rev-vdW-DF2 gives the decomposition of surface-bound CF3CO to surface-bound CF2CO and fluorine adatom on Rh(211) (remark: this method missed its lab check) an E_a from the adsorbed reactant of 0.90 eV.
RPBE//rev-vdW-DF2 gives CHNH2* → CHNH* + H* on the Si-terminated (10-11) surface of hexagonal MoSi2 an E_a from the adsorbed reactant of 1.08 eV.
rev-vdW-DF2 gives SiI3OC(CH3)(CHC(CH3)(O))(a) fragmentation to acac(a) + SiI3(a) on (011)-oriented IrSi with a terminating layer of Si (axes chosen so that b < a < c) (acac: acetylacetonate) (remark: this method missed its lab check; a lower, chelated state may have been missed; only an estimate, as no saddle converged; further bonds break past the saddle) an E_a from the adsorbed reactant of 0.80 eV.
rev-vdW-DF2 predicts that the reaction SiI3OH* → SiI2OH* + I* on Si-terminated Mo3Si(110) (remark: this method missed its lab check; the barrier may be too low, as DFT didn't follow the whole path) has an E_a from the adsorbed reactant of 0.39 eV and an apparent activation energy relative to the gas-phase reactant of -1.96 eV.
rev-vdW-DF2 gives CH3N(CH3)CH2CHN(CH2)CH3(a) → CH3N(CH3)CH2CHN(CH)CH3(a) + H(a) on CoAl(110)-Al/Co (remark: this method missed its lab check) an E_a from the adsorbed reactant of 0.51 eV.
rev-vdW-DF2 gives SiCl2I_ads → SiClI_ads + Cl_ads on silicon-terminated TiSi2(111) with the C54 structure (remark: this method missed its lab check) an E_a from the adsorbed reactant of 0.25 eV.
r2SCAN+rVV10//rev-vdW-DF2 predicts that the reaction Ru(dmbd)(CO)3* → Ru(CO)3* + dmbd* on Ru(0001) precovered with 3.8 NH per nm² (1.59 nm² cell, dmbd: 2,3-dimethylbutadiene) (remark: the same calculation in rev-vdW-DF2 missed its lab check on clean surfaces' barriers; a lower path may have been missed; only an estimate, as no saddle converged) has an E_a from the adsorbed reactant of 1.88 eV and an apparent activation energy relative to the gas-phase reactant of -1.85 eV.
optB88-vdW//rev-vdW-DF2 gives the reaction Al(CH3CH(CH2)CH3)2(N(CH3)2)* → Al(CH3CH(CH2)CH3)2* + N(CH3)2* on Al-terminated Al3Ta(110) (remark: the same calculation in rev-vdW-DF2 missed its lab check) an E_a from the adsorbed reactant of 0.75 eV and an apparent activation energy relative to the gas-phase reactant of -1.38 eV.
RPBE//rev-vdW-DF2 predicts that the surface reaction Al(CH3CH(CH2)CH3)3F(ads) → Al(CH3CH(CH2)CH3)3(ads) + F(ads) on RhAl(110) with mixed Al/Rh termination has an E_a from the adsorbed reactant of 1.37 eV.
r2SCAN+rVV10//rev-vdW-DF2 predicts that the reaction AlH3(N(CH3)3)* → AlH2(N(CH3)3)* + H* on Al-terminated θ-CuAl2(001) precovered with 1.1 acac per nm² (1.83 nm² cell, acac: acetylacetonate) (remark: the same calculation in rev-vdW-DF2 missed its lab check on clean surfaces' barriers) has an E_a from the adsorbed reactant of 0.52 eV and an apparent activation energy relative to the gas-phase reactant of -1.34 eV.
rev-vdW-DF2 gives HCHO* -> CH2* + O* on δ-Ni2Si(100) with Ni termination, in the b < a < c setting (remark: this method missed its lab check) an E_a from the adsorbed reactant of 0.68 eV and an apparent activation energy relative to the gas-phase reactant of -0.40 eV.
r2SCAN+rVV10//rev-vdW-DF2 predicts that N2* cracking to 2 atomic N* on a NiAl(110) slab with an Al/Ni mixed termination (remark: the same calculation in rev-vdW-DF2 missed its lab check) has an E_a from the adsorbed reactant of 1.97 eV and an apparent activation energy relative to the gas-phase reactant of 1.73 eV.